{"compound": "amorphous ternary oxide containing gallium and zinc in a mole ratio of 2 to 1", "system": "Zn atom (bonded to 4 O; to 5 O without the defect; 2.52 Å from the defect) at an O vacancy (charge 0; the missing O was bonded to 2 Ga and 2 Zn; nearest metals Ga at 1.6 Å, Ga at 1.8 Å, Zn at 2.5 Å, Zn at 2.6 Å and Zn at 2.8 Å)", "method": "HSE06 on r²SCAN geometries", "remark": "such values missed their lab check; a learned potential made the glass; the sign means little, as η is near 1", "quadrupole coupling C_Q of ⁶⁷Zn [MHz]": -27.8}
{"compound": "amorphous ternary oxide containing indium and zinc in a mole ratio of 1 to 5", "system": "Zn atom (bonded to 4 O; to 5 O without the defect; 3.88 Å from the defect) at interstitial H (charge -1; as a hydroxyl; nearest metals Zn at 2.3 Å, Zn at 2.3 Å, Zn at 2.6 Å, In at 2.6 Å and In at 2.6 Å)", "method": "r2SCAN meta-GGA", "remark": "such values missed their lab check; a learned potential made the glass; metals trap two of the electrons, and in HSE06 such forms are almost never as stable as charge +1", "quadrupole coupling C_Q of ⁶⁷Zn [MHz]": -20.7, "field-gradient asymmetry η": 0.68}
{"compound": "amorphous ternary oxide containing gallium and zinc in a mole ratio of 1 to 2", "system": "Zn atom (bonded to 4 O at 1.90 to 2.15 Å), quenched sample no. 7, free of defects", "method": "HSE06 on r²SCAN geometries", "remark": "such values missed their lab check; a learned potential made the glass", "quadrupole coupling C_Q of ⁶⁷Zn [MHz]": -23.9}
{"compound": "a-InGaZnO4 (cooling rate 3 K/ps)", "system": "Zn atom (bonded to 4 O; 2.52 Å from the defect) at an O vacancy with one H 2.2 Å away (charge -1; as H on metal; the missing O was bonded to 2 Ga and 1 Zn; the metals nearest to the vacant site are Ga at 1.6 Å, Ga at 1.6 Å, Zn at 2.1 Å, Ga at 3.2 Å and Zn at 3.4 Å)", "method": "r2SCAN meta-GGA", "remark": "such values missed their lab check; a learned potential made the glass; metals trap two of the electrons, and in HSE06 such forms are almost never as stable as charge +1", "quadrupole coupling C_Q of ⁶⁷Zn [MHz]": 35.5, "field-gradient asymmetry η": 0.06}
{"compound": "amorphous ternary oxide containing indium and zinc in a mole ratio of 1 to 2", "system": "Zn atom (bonded to 4 O; 3.24 Å from the defect) at an O vacancy (charge +2; the missing O was bonded to 2 In and 2 Zn; nearest metals Zn at 2.2 Å, In at 2.5 Å, In at 2.6 Å, Zn at 2.7 Å and Zn at 3.1 Å)", "method": "HSE06 on r²SCAN geometries", "remark": "such values missed their lab check; a learned potential made the glass", "quadrupole coupling C_Q of ⁶⁷Zn [MHz]": -11.8}
{"compound": "amorphous ternary oxide containing indium and zinc in a mole ratio of 2 to 1", "system": "Zn atom (bonded to 4 O; 3.19 Å from the defect) at an O vacancy with one H 4.4 Å away (charge -1; as H on metal; the missing O was bonded to 2 In and 2 Zn; the metals nearest to the vacant site are In at 1.8 Å, In at 2.0 Å, Zn at 2.2 Å, Zn at 3.2 Å and In at 3.5 Å)", "method": "LAK on r²SCAN geometries", "remark": "such values missed their lab check; a learned potential made the glass; the structure isn't a minimum in HSE06; it may ionize in a larger cell; metals trap two of the electrons, and in HSE06 such forms are almost never as stable as charge +1", "quadrupole coupling C_Q of ⁶⁷Zn [MHz]": 8.5}
{"compound": "amorphous In-Zn oxide (In:Zn = 1:3)", "system": "Zn atom (neighbours O at 1.95, 1.99 and 2.07 Å; H at 1.62 Å; nearest metal Zn at 2.74 Å; 1.62 Å from the defect) at an O vacancy with one H 3.2 Å away (charge -1; as H on metal; the missing O was bonded to 4 Zn; the metals nearest to the vacant site are Zn at 1.5 Å, Zn at 1.6 Å, Zn at 2.0 Å, Zn at 2.7 Å and Zn at 3.2 Å)", "method": "r2SCAN meta-GGA", "remark": "such values missed their lab check; a learned potential made the glass; it may ionize in a larger cell; metals trap two of the electrons, and in HSE06 such forms are almost never as stable as charge +1; the sign means little, as η is near 1", "quadrupole coupling C_Q of ⁶⁷Zn [MHz]": 11.7, "field-gradient asymmetry η": 0.92}